Calculated properties

reaction MoCl4* + SiH3* → MoCl3* + SiH3Cl* on Mo/Si-terminated tetragonal MoSi2(110) by RPBE//rev-vdW-DF2 (remark: this method puts whole depositions too far uphill) -> reaction energy (each species adsorbed separately) 0.38 eV
ZrO2, tetragonal, S.G. P42/nmc, cation sites 6.25% Ge and 6.25% Ce, cell and ions relaxed to zero stress, single Zr28Ge2Ce2O64 SQS cell by r²SCAN+rVV10 (remark: this method missed its lab check) -> mean static permittivity (at fixed strain) 31.6, lowest principal static permittivity (at fixed strain) 29.5, middle principal static permittivity (at fixed strain) 29.7, highest principal static permittivity (at fixed strain) 35.5
the reaction Co(EtCp)2* → Co(cyclo[C(CHCH3)CHCHCHCH])(EtCp)* + H* on Si-terminated CoSi2(111) precovered with 6.1 Co per nm², 1.49 nm² cell by rev-vdW-DF2 (remark: this method missed its lab check on clean surfaces' barriers) -> activation barrier from the adsorbed reactant 0.42 eV, energy of the transition state relative to the gas-phase reactant -1.69 eV
adsorbate-free Cu(111), O atom (in C4CoO4; bonded to C; O-C 1.14 Å; one of 2 alike) of reacted Co2(CO)8 (split into 2 × C4CoO4 (on Cu)), at a coverage of 1.14/nm² by r²SCAN ΔSCF on r²SCAN+rVV10 geometries (remark: its lab check passed, but had no case like this; other products may be lower; a charge-transfer final state, so the main line may lie higher) -> core-level O 1s binding energy (from the Fermi level, calibrated to one measured line) 533.18 eV
Y/Mo co-doped orthorhombic Pbcn HfO2 with 12.5% Y and 6.25% Mo on the cation sites, cell and ions relaxed to zero stress, single Hf26Y4Mo2O64 SQS cell by PBEsol (remark: not checked against measurements) -> shortest edge of the pseudocubic cell 4.948 Å, middle edge of the pseudocubic cell 5.210 Å, longest edge of the pseudocubic cell 5.729 Å
2-atom Mo cluster on the bare m-ZrO2(-111) surface, most favorable adsorption geometry found, cluster unreacted with the surface by PBEsol (remark: the same calculation in r2SCAN+rVV10 missed its lab check) -> energy per atom relative to the bulk metal 3.31 eV, binding energy per atom against free atoms (positive if bound) 3.80 eV
clean AlAs(110), reaction GaCl3(g) → GaCl2* + Cl* (dissociative adsorption; GaCl2 goes to the As atom and Cl to the Al atom) at two bonded surface atoms (bare Al and bare As), 1.36 nm² cell by HSE06-D3(BJ)//r²SCAN+rVV10 (remark: r2SCAN+rVV10 missed its lab check on barriers; other bonds change too; the saddle may be that of another motion) -> reverse barrier 0.25 eV
Na/Ga co-doped rocksalt ZnO with 16.7% Na and 16.7% Ga on the cation sites, cell and ions relaxed to zero stress, single Zn32Na8Ga8O48 SQS cell by r²SCAN+rVV10 (remark: this method missed its lab check) -> energy relative to the wurtzite phase 10.3 meV per formula unit
thermal ALD of HfSi onto the Si-terminated HfSi(210) substrate (b < c < a axis convention) with a HfI4 → SiH4 → H2 cycle, doses: 10 Pa for 2 s then 100 Pa for 10 s then 100 Pa for 10 s, with 5 s purges by a mean-field microkinetic model on r²SCAN+rVV10//rev-vdW-DF2 (worse than guessing on published processes) (remark: this model missed its lab check; no growth of HfSi; that may be false, as this functional puts deposition too far uphill) -> net Hf growth per cycle (100 °C) 0.00 atoms/nm², net Si growth per cycle (100 °C) 0.00 atoms/nm², net Hf growth per cycle (200 °C) 0.00 atoms/nm², net Si growth per cycle (200 °C) 0.00 atoms/nm², net Hf growth per cycle (300 °C) 0.00 atoms/nm², net Si growth per cycle (300 °C) 0.00 atoms/nm²
Sn-O bond scission in Sn(OH)3-OSi(OH)3 (Sn silicate cluster model) by aqueous HF in the presence of H3O⁺, 3 extra explicit H2O, [preassociated etchant] = 1 M, via initial coordination of the entering group to the metal by ωB97M-V/C-PCM//B3LYP-D4 (remark: this method missed its lab check; the metal has fewer neighbors than in many solids, so may react far more easily than its film; the metal may hold too few waters; ωB97M-V's barriers on metals are below measured ones; forms with a further bridge, which can be much lower, were left out) -> Gibbs energy barrier at 25 °C (largest rise from the reactants or any minimum reached first) 63.0 kJ/mol, log10 of the Eyring rate per bond in s⁻¹ (25 °C, 1 mol/L of preassociated etchant) 1.8
O migration toward the interior of NiSi at its Ni/Si-terminated (010) facet, cell axes with b < a < c, weakest-bound atom of 10.4 O/nm² adsorbed (6 per cell), the other adatoms kept on the surface, from the most stable site within the top 2.15 Å to the most stable site 2.15–4.3 Å below the surface by rev-vdW-DF2 (remark: not checked against measurements; a whole plane shifted sideways, so it may depend on the slab's size; metastable, as a structure with another adatom moved lies lower) -> overall barrier (without zero-point energy) 2.00 eV, zero-point correction to the barrier -0.02 eV, rate prefactor (300 °C) 5.9e+12 s⁻¹
amorphous indium zinc oxide with an atomic In:Zn ratio of 1:1, Zn atom (neighbours O at 1.95, 1.96, 1.97 and 2.05 Å; nearest metal Zn at 3.03 Å), pristine, quenched model 7 by LAK ΔSCF on r²SCAN geometries (remark: not checked against measurements; a learned potential made the glass) -> core-level Zn 2p binding-energy shift (relative to its element's mean in the defect-free film) -0.02 eV